Computed values

At the r2SCAN+rVV10 level, the reaction TaCl5 → TaCl4* + Cl* at a full inhibitor layer of aniline (bound by aniline → C6H6N* + ½ H2; 2.0 per nm²) on pristine W(110) (surface cell area 1.48 nm²) (remark: the inhibitors move aside, over an unknown barrier) shows a reacting Ta-Cl distance at the transition state of 3.40 Å, a reacting Ta-W distance at the transition state of 4.47 Å and a reacting Cl-W distance at the transition state of 2.93 Å.